First-principles data

GaAlN2 [P3m1], at 6 GPa / GLLB-SC / effective mass of electrons 0.26 mₑ
MgSc2O4 [Imma] / BEEF-vdW / effective mass of electrons 1.15 mₑ
K3Ag3Bi2 [R-3m] / r2SCAN+D3(BJ) / effective mass of electrons 0.23 mₑ
Ti2CN4 [P-3m1] / PBEsol / effective mass of electrons 1.17 mₑ
LaCuO3 [Ama2] / LDA (remark: doubtful) / effective mass of electrons 2.96 mₑ
SnCd2Zn3Te6 [P3m1] / mTASK / effective mass of electrons 0.90 mₑ
ScIn2Ga2N5 [R3m] / r2SCAN+D3(BJ) / effective mass of electrons 0.18 mₑ
ordered Ga0.2Al0.8P [I-4m2] / TASK (remark: doubtful) / effective mass of electrons 0.33 mₑ
Sb2S2Te [R3m] / TM / effective mass of electrons 0.40 mₑ
BaSrCdB2O6 [Cm] / r2SCAN / effective mass of electrons 0.46 mₑ
ordered Mg0.5Zn0.5Se [Pna2_1] / r2SCAN / effective mass of electrons 0.18 mₑ
SrAl2S4 [I422] / r2SCAN / effective mass of electrons 0.58 mₑ
AlGaSTe2 [Cc] / TASK / effective mass of electrons 0.42 mₑ
Cu2HgGeS2Se2 [C2] / TASK / effective mass of electrons 0.09 mₑ
PbSn4O9 [C2] / vdW-DF3-opt2 / effective mass of electrons 1.61 mₑ
HgPb3S4 [P-43m] / HSE06 / effective mass of electrons 0.26 mₑ
Zn4SiGeO8 [F-43m] / PBEsol / effective mass of electrons 0.26 mₑ
Pb3In2O5Se [P4/mmm] / r2SCAN / effective mass of electrons 0.20 mₑ
CsRbPb2I6 [Pmn21] / r2SCAN / effective mass of electrons 0.55 mₑ
Mg3CdZn2O6 [P3m1] / r2SCAN / effective mass of electrons 0.37 mₑ
Mg2HfGe3O10 [Cm] / r2SCAN / effective mass of electrons 0.40 mₑ
K4AuBr2Cl [P2/m] / optB88-vdW / effective mass of electrons 0.69 mₑ
Mg2Cd2Se3Te [Pm] / SCAN / effective mass of electrons 0.15 mₑ
ordered Hg0.75Zn0.25S [R3m] / HSE06 / effective mass of electrons 0.08 mₑ
In2Al4P3As3 [P3m1] / HSE06 / effective mass of electrons 0.35 mₑ
Cs2SiH6 [Fm-3m] / r2SCAN / effective mass of electrons 0.44 mₑ
ZnTl2Se4 [I-42m] / MGGAC / effective mass of electrons 0.13 mₑ
YCoH6 [R-3m] / r2SCAN / effective mass of electrons 0.68 mₑ
ScGa2AlN4 [Pmm2] / N12 / effective mass of electrons 0.32 mₑ
NaLiAu2Pb2Te4 [P2] / PBEsol (remark: doubtful) / effective mass of electrons 0.26 mₑ
ordered Si0.25Ge0.75N [Pm] / HSE06 / effective mass of electrons 0.41 mₑ
LaAlWO6 [P312] / r2SCAN / effective mass of electrons 1.27 mₑ